fluorite-type PtSn₂, under biaxial strain of -0.75% in the (111) plane by r2SCAN+SOC => density of states within about 0.2 eV of the Fermi level 0.314 states/eV per atom, mean Fermi velocity 8.516 10⁵ m/s, energy relative to the unstrained cell 0.920 meV/atom, mean in-plane stress, positive in tension -0.882 GPa
WReSe4, sheet by SCAN => density of states within about 0.2 eV of the Fermi level 0.425 states/eV per atom
Pd2Pb (P63/mmc) by AM05 => density of states within about 0.2 eV of the Fermi level 0.482 states/eV per atom
InMn₂Rh₃ (No. 123), uniaxial strain ε = -0.8% along [001] by PBEsol => density of states within about 0.2 eV of the Fermi level 0.620 states/eV per atom, spin polarisation near the Fermi level 76.12 %, largest spin moment on one atom 3.420 μB, magnetocrystalline anisotropy (positive for an easy axis) 0.078 meV/atom, magnetocrystalline anisotropy per volume (positive for an easy axis) 0.880 MJ/m³, orbital moment of the most magnetic element 0.028 μB
Ti₂CrN₃ (No. 139), under biaxial strain of -0.75% in the (001) plane by LAK => density of states within about 0.2 eV of the Fermi level 0.444 states/eV per atom, spin polarisation near the Fermi level 1.00 %, largest spin moment on one atom 2.637 μB, energy relative to the unstrained cell 2.045 meV/atom, mean in-plane stress, positive in tension -4.883 GPa
Zr₂WRu₃Si₃ (No. 38), +3% biaxial strain parallel to (001), zero out-of-plane strain by PBEsol => density of states within about 0.2 eV of the Fermi level 0.625 states/eV per atom, energy relative to the unstrained cell 39.74 meV/atom, mean in-plane stress, positive in tension 13.27 GPa
CsTiI₃ (No. 194) by PBEsol => density of states within about 0.2 eV of the Fermi level 0.774 states/eV per atom, spin polarisation near the Fermi level 82.58 %, largest spin moment on one atom 1.046 μB
Ag (No. 229) by HSE12s => density of states within about 0.2 eV of the Fermi level 0.244 states/eV per atom, mean Fermi velocity 16.08 10⁵ m/s
Nb₆Ga₂C (No. 139) by r2SCAN => density of states within about 0.2 eV of the Fermi level 0.639 states/eV per atom
CuAl2-type Ta₂Ni (No. 140) by HSE06 => density of states within about 0.2 eV of the Fermi level 0.671 states/eV per atom
Ta2WS2Se4 (P3m1) by r2SCAN+rVV10 => density of states within about 0.2 eV of the Fermi level 0.512 states/eV per atom
Sc3Rh2Pt (P4/mmm), -1% biaxial strain in the (001) plane by HSE06 (remark: doubtful: the k-mesh, or the interpolation on it, may be too coarse) => density of states within about 0.2 eV of the Fermi level 0.334 states/eV per atom, energy relative to the unstrained cell 3.248 meV/atom, mean in-plane stress, positive in tension -3.116 GPa
HfIrIn₅ (No. 123) by PBEsol => density of states within about 0.2 eV of the Fermi level 0.449 states/eV per atom, shear modulus (Hill average) 32.97 GPa, Young's modulus (Hill average) 88.97 GPa, elastic constant C11 155.1 GPa, elastic constant C12 57.36 GPa, elastic constant C13 80.01 GPa
BaNiCu₂ (No. 166) by r2SCAN+SOC => density of states within about 0.2 eV of the Fermi level 0.551 states/eV per atom
V₅C₄N (No. 166) by HSE06 => density of states within about 0.2 eV of the Fermi level 0.478 states/eV per atom
MnPt₃Co₂ (No. 25) by v2-sregTM => density of states within about 0.2 eV of the Fermi level 0.706 states/eV per atom, spin polarisation near the Fermi level -23.84 %, largest spin moment on one atom 3.408 μB